With evGW@r2SCAN, we obtain for aluminum nitride (AlN) (F-43m) (+1.12% [110]/[001] shear strain) a theoretical E_gap of 5.54 eV. As measured, unstrained AlN (zinc blende, F-43m) has a band gap of 5.34 eV (indirect).